Simulation summary

compound & symmetry & theory & volume [Å³ per atom] \\
\hline
MoRu₃ & P6̄m2 & revTPSS & 14 \\